Relaxed structures from a DFT study of these cases:
- RuO4 adsorbed on a full inhibitor layer of hexanethiol (bound by HexSH → C6H13S* + ½ H2; 5.6 per nm²) on bare TiN(100)
- the reaction [C6H12S]H* + RuO4 → [C6H12S]ORuO2(OH)* at a full inhibitor layer of hexanethiol (bound by HexSH → C6H13S* + ½ H2; 5.6 per nm²) on bare TiN(100)
- the reaction RuO4 → RuO3* + O* at a full inhibitor layer of hexanethiol (bound by HexSH → C6H13S* + ½ H2; 5.6 per nm²) on bare TiN(100)
- RuO4 adsorbed on a full inhibitor layer of hexanethiol (bound by HexSH → C6H13S* + ½ H2; 5.6 per nm²), less one molecule per cell, on bare TiN(100)
- the reaction [C6H13S]* + RuO4 → [C6H13S]ORuO3* at a full inhibitor layer of hexanethiol (bound by HexSH → C6H13S* + ½ H2; 5.6 per nm²), less one molecule per cell, on bare TiN(100)

They can include metastable forms and reference structures, such as a clean host or a free molecule. Learned potentials proposed many of the starting structures, and made any amorphous part.

A slab (C54H117N80O4RuS9Ti80), relaxed in r2SCAN+rVV10 with the first 80 atoms held:
345
Lattice="13.3585 0 0 0 13.3585 0 0 0 30" pbc="T T F"
N 0 0 6
N 6.679 0 6
Ti 4.676 0.668 6
Ti 11.355 0.668 6
N 2.672 1.336 6
N 9.351 1.336 6
Ti 0.668 2.004 6
Ti 7.347 2.004 6
N 5.343 2.672 6
N 12.023 2.672 6
Ti 3.34 3.34 6
Ti 10.019 3.34 6
N 1.336 4.008 6
N 8.015 4.008 6
Ti 6.011 4.676 6
Ti 12.691 4.676 6
N 4.008 5.343 6
N 10.687 5.343 6
Ti 2.004 6.011 6
Ti 8.683 6.011 6
N 0 6.679 6
N 6.679 6.679 6
Ti 4.676 7.347 6
Ti 11.355 7.347 6
N 2.672 8.015 6
N 9.351 8.015 6
Ti 0.668 8.683 6
Ti 7.347 8.683 6
N 5.343 9.351 6
N 12.023 9.351 6
Ti 3.34 10.019 6
Ti 10.019 10.019 6
N 1.336 10.687 6
N 8.015 10.687 6
Ti 6.011 11.355 6
Ti 12.691 11.355 6
N 4.008 12.023 6
N 10.687 12.023 6
Ti 2.004 12.691 6
Ti 8.683 12.691 6
Ti 0 0 8.112
Ti 6.679 0 8.112
N 4.676 0.668 8.112
N 11.355 0.668 8.112
Ti 2.672 1.336 8.112
Ti 9.351 1.336 8.112
N 0.668 2.004 8.112
N 7.347 2.004 8.112
Ti 5.343 2.672 8.112
Ti 12.023 2.672 8.112
N 3.34 3.34 8.112
N 10.019 3.34 8.112
Ti 1.336 4.008 8.112
Ti 8.015 4.008 8.112
N 6.011 4.676 8.112
N 12.691 4.676 8.112
Ti 4.008 5.343 8.112
Ti 10.687 5.343 8.112
N 2.004 6.011 8.112
N 8.683 6.011 8.112
Ti 0 6.679 8.112
Ti 6.679 6.679 8.112
N 4.676 7.347 8.112
N 11.355 7.347 8.112
Ti 2.672 8.015 8.112
Ti 9.351 8.015 8.112
N 0.668 8.683 8.112
N 7.347 8.683 8.112
Ti 5.343 9.351 8.112
Ti 12.023 9.351 8.112
N 3.34 10.019 8.112
N 10.019 10.019 8.112
Ti 1.336 10.687 8.112
Ti 8.015 10.687 8.112
N 6.011 11.355 8.112
N 12.691 11.355 8.112
Ti 4.008 12.023 8.112
Ti 10.687 12.023 8.112
N 2.004 12.691 8.112
N 8.683 12.691 8.112
Ti 4.68 0.682 10.222
Ti 11.343 0.658 10.238
Ti 0.68 2.011 10.226
Ti 7.337 1.987 10.236
Ti 3.326 3.347 10.245
Ti 10.034 3.338 10.224
Ti 6.018 4.66 10.206
Ti 12.679 4.671 10.241
Ti 2.019 6.022 10.23
Ti 8.691 5.993 10.22
N 6.676 6.683 10.238
Ti 4.648 7.337 10.23
Ti 11.361 7.36 10.237
Ti 0.665 8.673 10.245
Ti 7.369 8.695 10.237
N 5.343 9.348 10.241
Ti 3.328 10.035 10.213
Ti 10.006 10.008 10.233
Ti 5.998 11.369 10.221
Ti 12.704 11.356 10.232
Ti 1.986 12.689 10.238
Ti 8.695 12.681 10.235
N 13.351 0.009 10.269
N 2.675 1.333 10.271
N 9.345 1.336 10.266
N 5.336 2.677 10.268
N 12.029 2.661 10.271
N 1.331 4.021 10.272
N 8.023 3.988 10.261
N 4.014 5.338 10.271
N 10.687 5.35 10.265
N 0.004 6.671 10.274
N 2.668 8.026 10.274
N 9.352 8.004 10.269
N 12.019 9.358 10.272
N 1.334 10.68 10.273
N 8.005 10.69 10.265
N 3.996 12.039 10.262
N 10.691 12.009 10.274
N 6.684 13.35 10.269
N 4.735 0.702 12.244
N 6.078 4.693 12.224
Ti 6.68 6.682 12.222
Ti 5.342 9.351 12.227
N 3.39 10.062 12.239
N 11.286 0.63 12.293
N 0.73 2.042 12.257
N 7.278 1.968 12.288
N 3.281 3.319 12.314
N 10.078 3.367 12.26
N 12.62 4.643 12.291
N 8.616 5.961 12.25
N 2.08 6.053 12.266
N 11.416 7.376 12.282
N 0.61 8.656 12.314
N 9.939 9.977 12.285
N 5.929 11.334 12.256
N 12.751 11.387 12.262
N 1.938 12.665 12.302
N 8.738 12.715 12.282
Ti 13.353 0.02 12.382
Ti 2.688 1.328 12.381
Ti 9.345 1.347 12.381
Ti 5.335 2.71 12.379
Ti 12.037 2.653 12.376
Ti 1.334 4.037 12.384
Ti 8.037 3.963 12.36
Ti 4.033 5.341 12.386
Ti 10.67 5.369 12.372
Ti 0.015 6.664 12.384
N 4.681 7.352 12.398
Ti 2.677 8.042 12.398
Ti 9.346 7.997 12.375
N 7.339 8.677 12.427
Ti 12.022 9.366 12.385
Ti 1.359 10.661 12.388
Ti 7.999 10.68 12.379
Ti 10.696 11.997 12.375
Ti 3.986 12.066 12.373
Ti 6.692 13.322 12.363
S 3.618 0.155 14.505
S 12.948 1.412 14.507
S 8.935 2.689 14.507
S 4.985 4.213 14.506
S 0.88 5.447 14.506
S 10.123 6.75 14.49
S 2.321 9.459 14.541
S 11.603 10.736 14.509
S 7.542 11.939 14.503
H 7.901 5.841 14.818
H 5.346 11.013 14.959
H 6.77 1.776 15.083
H 12.044 4.602 15.066
H 9.44 9.858 15.116
H 10.79 0.55 15.171
H 2.829 3.419 15.237
H 1.461 12.704 15.23
H 0.182 8.608 15.261
C 8.742 6.104 15.475
C 6.273 11.134 15.535
C 7.708 1.942 15.626
C 12.963 4.799 15.63
C 11.742 0.726 15.686
C 3.774 3.654 15.739
C 10.373 10.045 15.658
C 2.42 12.892 15.725
C 1.133 8.811 15.766
H 6.643 10.136 15.794
H 8.093 0.959 15.909
H 9.082 5.167 15.92
H 13.327 3.836 15.998
H 10.758 9.076 15.987
H 12.127 13.11 15.997
H 1.53 7.855 16.115
H 7.833 7.959 16.096
H 2.801 11.929 16.072
H 4.161 2.721 16.155
H 3.14 5.602 16.399
H 12.326 6.709 16.377
H 1.805 1.436 16.518
H 11.112 2.591 16.54
H 6.983 3.739 16.543
H 9.711 11.912 16.486
H 5.553 12.906 16.492
C 8.315 7.085 16.553
H 0.52 10.717 16.55
C 7.478 2.813 16.849
C 3.565 4.691 16.834
C 12.703 5.763 16.777
C 10.145 10.971 16.84
C 6.034 11.967 16.786
C 2.26 0.508 16.884
C 11.559 1.651 16.879
C 0.937 9.777 16.928
H 6.494 6.054 17.072
H 9.206 7.46 17.067
H 7.007 12.239 17.211
H 3.251 0.775 17.269
H 12.543 1.899 17.294
H 8.447 3.099 17.278
H 10.776 4.938 17.286
H 4.534 4.967 17.264
H 0.29 5.987 17.282
H 11.112 11.217 17.293
H 1.911 10.012 17.373
H 5.699 1.77 17.491
H 1.692 3.863 17.494
H 8.272 10.09 17.467
H 4.229 10.983 17.477
H 9.708 0.785 17.576
C 7.393 6.433 17.574
H 12.419 8.924 17.558
H 0.425 13.025 17.641
C 11.715 5.201 17.791
C 6.651 2.11 17.919
C 2.656 4.155 17.933
C 9.245 10.35 17.902
C 5.213 11.274 17.866
C 10.7 1.033 17.976
H 7.902 5.556 17.99
C 0.024 9.202 18.007
C 1.424 13.284 18.017
H 7.172 1.2 18.244
H 12.109 4.262 18.198
H 9.688 9.403 18.237
H 5.71 10.34 18.159
H 11.143 0.08 18.289
H 3.09 3.231 18.336
H 6.357 8.166 18.328
H 0.462 8.273 18.393
H 1.872 12.34 18.351
H 10.973 7.08 18.536
H 1.982 6.063 18.701
C 6.998 7.362 18.712
H 5.821 3.889 18.787
H 12.682 11.08 18.809
H 8.533 12.176 18.797
H 4.5 13.074 18.803
H 0.844 1.814 18.884
H 10.061 2.876 18.887
C 11.427 6.163 18.935
C 6.377 3.004 19.118
C 2.413 5.127 19.079
H 7.895 7.852 19.11
C 9.046 11.257 19.108
C 5.058 12.172 19.086
C 1.289 0.864 19.209
C 10.546 1.94 19.189
C 13.137 10.15 19.175
H 5.437 6.077 19.421
H 12.373 6.476 19.393
H 6.052 12.525 19.39
H 7.33 3.381 19.515
H 9.593 5.217 19.545
H 3.37 5.41 19.534
H 10.027 11.577 19.477
H 2.29 1.119 19.582
H 11.541 2.224 19.557
H 0.738 10.442 19.617
H 0.546 4.254 19.688
H 4.677 1.898 19.82
C 6.283 6.633 19.84
H 11.319 9.183 19.772
H 8.776 0.987 19.946
H 7.295 10.269 19.872
H 12.822 0.024 19.966
C 10.524 5.571 20.009
H 3.386 11.162 19.983
C 1.504 4.533 20.148
C 5.605 2.313 20.232
C 12.242 9.536 20.245
C 8.271 10.602 20.243
C 0.464 0.271 20.344
C 9.755 1.304 20.324
H 6.961 5.88 20.26
C 4.381 11.516 20.279
H 11.008 4.682 20.428
H 1.946 3.596 20.506
H 5.057 8.27 20.543
O 2.401 8.507 20.513
H 10.263 0.387 20.644
H 6.182 1.452 20.59
H 12.729 8.637 20.643
H 8.8 9.695 20.557
H 4.948 10.623 20.57
H 9.682 7.432 20.739
H 0.91 12.681 20.659
C 5.786 7.558 20.938
H 0.804 6.404 20.993
H 11.428 11.392 21.024
H 4.668 4.083 21.064
C 10.197 6.549 21.128
H 9.027 3.134 21.235
H 7.572 12.442 21.156
H 3.627 13.313 21.235
H 13.238 2.149 21.271
C 1.259 5.466 21.321
C 5.279 3.238 21.395
H 6.607 8.127 21.382
C 11.895 10.475 21.393
C 8.079 11.517 21.444
C 0.342 1.197 21.545
C 9.565 2.226 21.519
C 4.263 12.456 21.472
H 11.106 6.893 21.628
H 5.296 7.004 21.741
H 6.19 3.646 21.841
H 2.198 5.722 21.818
H 5.244 12.841 21.76
H 10.528 2.532 21.937
H 9.551 6.095 21.882
H 9.04 11.794 21.885
H 1.325 1.421 21.968
O 1.708 10.74 22.014
H 12.784 10.768 21.952
H 0.601 5.016 22.068
Ru 2.235 9.124 22.093
H 11.199 10.003 22.09
H 4.729 2.715 22.18
H 7.478 11.039 22.22
H 13.098 0.745 22.335
H 8.998 1.737 22.314
H 3.833 11.955 22.338
O 1.083 8.204 22.933
O 3.736 9.068 22.881

A slab (C54H117N80O4RuS9Ti80), relaxed in r2SCAN+rVV10 with the first 80 atoms held:
345
Lattice="13.3585 0 0 0 13.3585 0 0 0 30" pbc="T T F"
N 0 0 6
N 6.679 0 6
Ti 4.676 0.668 6
Ti 11.355 0.668 6
N 2.672 1.336 6
N 9.351 1.336 6
Ti 0.668 2.004 6
Ti 7.347 2.004 6
N 5.343 2.672 6
N 12.023 2.672 6
Ti 3.34 3.34 6
Ti 10.019 3.34 6
N 1.336 4.008 6
N 8.015 4.008 6
Ti 6.011 4.676 6
Ti 12.691 4.676 6
N 4.008 5.343 6
N 10.687 5.343 6
Ti 2.004 6.011 6
Ti 8.683 6.011 6
N 0 6.679 6
N 6.679 6.679 6
Ti 4.676 7.347 6
Ti 11.355 7.347 6
N 2.672 8.015 6
N 9.351 8.015 6
Ti 0.668 8.683 6
Ti 7.347 8.683 6
N 5.343 9.351 6
N 12.023 9.351 6
Ti 3.34 10.019 6
Ti 10.019 10.019 6
N 1.336 10.687 6
N 8.015 10.687 6
Ti 6.011 11.355 6
Ti 12.691 11.355 6
N 4.008 12.023 6
N 10.687 12.023 6
Ti 2.004 12.691 6
Ti 8.683 12.691 6
Ti 0 0 8.112
Ti 6.679 0 8.112
N 4.676 0.668 8.112
N 11.355 0.668 8.112
Ti 2.672 1.336 8.112
Ti 9.351 1.336 8.112
N 0.668 2.004 8.112
N 7.347 2.004 8.112
Ti 5.343 2.672 8.112
Ti 12.023 2.672 8.112
N 3.34 3.34 8.112
N 10.019 3.34 8.112
Ti 1.336 4.008 8.112
Ti 8.015 4.008 8.112
N 6.011 4.676 8.112
N 12.691 4.676 8.112
Ti 4.008 5.343 8.112
Ti 10.687 5.343 8.112
N 2.004 6.011 8.112
N 8.683 6.011 8.112
Ti 0 6.679 8.112
Ti 6.679 6.679 8.112
N 4.676 7.347 8.112
N 11.355 7.347 8.112
Ti 2.672 8.015 8.112
Ti 9.351 8.015 8.112
N 0.668 8.683 8.112
N 7.347 8.683 8.112
Ti 5.343 9.351 8.112
Ti 12.023 9.351 8.112
N 3.34 10.019 8.112
N 10.019 10.019 8.112
Ti 1.336 10.687 8.112
Ti 8.015 10.687 8.112
N 6.011 11.355 8.112
N 12.691 11.355 8.112
Ti 4.008 12.023 8.112
Ti 10.687 12.023 8.112
N 2.004 12.691 8.112
N 8.683 12.691 8.112
Ti 4.682 0.681 10.221
Ti 11.341 0.658 10.236
Ti 0.681 2.011 10.224
Ti 7.337 1.988 10.231
Ti 3.327 3.344 10.239
Ti 10.034 3.34 10.222
Ti 6.019 4.659 10.207
Ti 12.679 4.672 10.238
Ti 2.021 6.021 10.228
Ti 8.691 5.995 10.216
N 6.676 6.682 10.237
Ti 4.65 7.337 10.229
Ti 11.36 7.36 10.238
Ti 0.665 8.671 10.242
Ti 7.369 8.695 10.235
N 5.344 9.349 10.24
Ti 3.329 10.034 10.211
Ti 10.004 10.01 10.234
Ti 5.999 11.369 10.22
Ti 12.703 11.355 10.23
Ti 1.986 12.687 10.235
Ti 8.694 12.684 10.233
N 13.351 0.008 10.268
N 2.675 1.331 10.269
N 9.345 1.339 10.268
N 5.337 2.677 10.265
N 12.028 2.661 10.27
N 1.331 4.021 10.269
N 8.022 3.989 10.259
N 4.016 5.336 10.271
N 10.688 5.352 10.267
N 0.004 6.671 10.276
N 2.668 8.026 10.272
N 9.352 8.005 10.268
N 12.018 9.357 10.273
N 1.334 10.678 10.272
N 8.005 10.692 10.269
N 3.997 12.038 10.261
N 10.691 12.009 10.274
N 6.684 13.351 10.267
N 6.078 4.695 12.229
N 8.618 5.961 12.243
Ti 6.68 6.682 12.221
Ti 5.342 9.35 12.228
N 3.39 10.06 12.239
N 11.285 0.63 12.29
N 4.735 0.701 12.251
N 0.729 2.04 12.256
N 7.28 1.97 12.289
N 3.276 3.315 12.302
N 10.078 3.366 12.254
N 12.621 4.643 12.288
N 2.083 6.051 12.26
N 11.414 7.372 12.293
N 0.61 8.654 12.312
N 9.939 9.98 12.287
N 5.932 11.335 12.264
N 12.75 11.385 12.262
N 1.934 12.661 12.291
N 8.741 12.717 12.271
Ti 13.351 0.019 12.379
Ti 2.685 1.325 12.378
Ti 9.344 1.353 12.382
Ti 5.337 2.702 12.378
Ti 12.036 2.652 12.374
Ti 1.333 4.034 12.38
Ti 8.037 3.965 12.361
Ti 4.035 5.335 12.382
Ti 10.667 5.374 12.371
Ti 0.017 6.661 12.382
N 4.682 7.349 12.401
Ti 2.68 8.039 12.399
Ti 9.345 8.001 12.38
N 7.34 8.681 12.42
Ti 12.02 9.366 12.387
Ti 1.358 10.655 12.386
Ti 7.994 10.692 12.383
Ti 10.699 11.996 12.378
Ti 3.987 12.064 12.372
Ti 6.692 13.33 12.372
S 3.576 0.122 14.499
S 12.938 1.412 14.502
S 8.94 2.751 14.51
S 4.96 4.136 14.5
S 0.901 5.426 14.499
S 10.049 6.78 14.511
S 2.334 9.423 14.544
S 11.608 10.737 14.514
S 7.552 12.052 14.502
H 7.955 5.602 14.742
H 12.068 4.556 14.983
H 5.335 11.236 15.045
H 7.376 7.999 15.131
H 9.419 9.926 15.11
H 10.769 0.574 15.16
H 6.757 1.937 15.159
H 2.775 3.358 15.16
H 0.197 8.556 15.243
H 1.382 12.708 15.152
C 8.567 6.227 15.406
C 12.961 4.772 15.583
C 6.276 11.353 15.598
C 11.725 0.729 15.674
C 7.712 2.08 15.677
C 3.724 3.52 15.682
C 10.358 10.069 15.656
C 2.339 12.838 15.669
C 1.146 8.749 15.756
H 6.617 10.359 15.895
H 8.069 1.092 15.978
H 4.075 2.545 16.027
H 13.316 3.816 15.976
C 7.757 7.385 15.961
H 10.705 9.081 15.97
H 2.681 11.848 15.974
H 12.096 13.104 15.973
H 1.543 7.785 16.086
H 8.905 5.572 16.212
H 5.956 6.238 16.284
H 12.317 6.699 16.257
H 1.781 1.366 16.534
H 11.122 2.591 16.546
H 3.216 5.457 16.452
H 8.415 8.04 16.541
H 5.319 8.606 16.477
H 9.79 11.955 16.512
H 5.703 13.218 16.489
H 7.135 3.953 16.556
H 0.545 10.642 16.573
C 12.619 5.745 16.698
C 3.553 4.489 16.841
C 6.6 6.927 16.843
C 6.086 12.245 16.817
C 2.196 0.408 16.867
C 11.559 1.645 16.877
C 7.554 2.995 16.882
H 10.716 4.778 16.93
C 0.944 9.689 16.936
C 10.16 10.983 16.853
H 3.193 0.621 17.272
H 12.548 1.879 17.288
H 8.545 3.206 17.3
H 4.525 4.66 17.316
H 0.15 5.942 17.306
C 5.787 8.115 17.34
H 11.131 11.161 17.33
H 7.068 12.431 17.268
H 1.597 3.785 17.403
H 1.915 9.9 17.401
H 8.214 10.251 17.416
H 12.4 8.858 17.517
H 4.161 11.493 17.463
H 9.695 0.818 17.586
H 5.667 2.201 17.564
C 11.492 5.212 17.574
H 0.32 12.978 17.585
H 7.006 6.361 17.69
H 10.46 7.077 17.82
H 6.483 8.845 17.774
C 2.567 3.973 17.88
C 9.198 10.394 17.878
C 5.165 11.649 17.876
C 10.699 1.031 17.976
C 6.67 2.394 17.968
H 4.038 7.033 17.971
C 0.003 9.104 17.986
C 1.329 13.175 17.971
H 11.863 4.387 18.192
H 9.546 9.395 18.171
H 5.53 10.656 18.156
H 11.119 0.062 18.27
H 7.067 1.415 18.265
H 2.911 3 18.253
H 1.732 12.199 18.266
C 4.714 7.793 18.373
H 0.417 8.159 18.358
C 10.862 6.277 18.459
H 4.098 8.683 18.538
H 9.036 5.175 18.723
H 2.043 5.904 18.697
H 12.709 10.987 18.817
H 8.661 12.243 18.843
H 4.653 0.131 18.881
H 0.815 1.684 18.918
H 10.132 2.882 18.919
H 6.185 4.276 18.894
C 2.376 4.92 19.057
H 11.632 6.746 19.082
C 9.053 11.257 19.123
C 5.086 12.512 19.127
C 1.238 0.711 19.201
C 10.586 1.926 19.204
C 6.56 3.289 19.195
C 13.123 10.034 19.17
C 9.754 5.726 19.346
H 3.343 5.095 19.546
H 8.532 7.511 19.456
H 10.047 11.442 19.547
H 6.106 12.721 19.478
H 2.252 0.921 19.568
H 11.594 2.167 19.569
H 7.563 3.46 19.608
H 0.432 4.168 19.575
H 5.889 6.433 19.608
H 0.724 10.279 19.638
C 5.281 7.334 19.709
H 11.239 9.169 19.726
H 7.165 10.452 19.763
H 4.662 2.537 19.867
H 3.274 11.659 19.915
H 8.772 1.067 19.968
H 10.183 4.99 20.035
H 12.763 13.245 19.954
C 1.381 4.391 20.081
C 9.022 6.803 20.131
H 5.913 8.109 20.154
C 12.186 9.433 20.212
C 8.159 10.639 20.19
C 0.414 0.101 20.327
C 9.778 1.304 20.335
C 5.662 2.716 20.283
C 4.294 11.871 20.258
H 4.482 7.116 20.419
O 2.253 8.427 20.391
H 1.747 3.434 20.47
H 8.557 9.657 20.467
H 4.74 10.899 20.502
H 10.228 0.345 20.617
H 6.043 1.732 20.581
H 12.612 8.488 20.572
H 0.844 12.494 20.609
H 8.25 6.38 20.778
H 9.715 7.368 20.76
H 0.754 6.312 20.867
H 11.523 11.316 21.072
H 5.145 4.596 21.237
C 1.137 5.355 21.231
H 7.648 12.497 21.191
H 3.784 0.348 21.296
H 13.233 1.958 21.322
H 9.192 3.15 21.316
C 11.914 10.348 21.4
C 8.029 11.502 21.437
C 5.556 3.619 21.504
C 4.244 12.737 21.509
C 0.325 0.991 21.559
C 9.676 2.201 21.561
H 2.064 5.563 21.772
H 8.999 11.635 21.922
H 5.25 12.928 21.891
H 1.318 1.183 21.974
H 10.667 2.43 21.961
H 6.538 3.787 21.952
H 0.42 4.955 21.951
Ru 2.422 9.029 21.976
H 12.825 10.546 21.965
O 1.822 10.62 22.031
H 11.183 9.907 22.08
H 7.348 11.055 22.163
H 13.084 0.523 22.342
H 4.912 3.183 22.269
H 3.666 12.259 22.3
H 9.097 1.728 22.356
O 4.063 9.028 22.41
O 1.533 8.051 23.037
